{"formula": "FeSi", "sg": "Pm-3m", "xc": "GGA-PBE", "ΔE relative to P213 [meV/atom]": 24.98}
{"formula": "CoSi", "sg": "P63/mmc, no. 194", "xc": "SCAN", "remark": "doubtful: it includes the strain energy of another functional's geometry", "ΔE relative to P213 [meV/atom]": 283.6}
{"formula": "MnP-type NiSi", "sg": "Pnma", "xc": "MACE-MPA-0 (machine-learned potential)", "ΔE relative to P213 [meV/atom]": -53.20}
{"formula": "rutile-type SiO2", "xc": "BKS (force field)", "ΔE relative to P213 [meV/atom]": -115.7}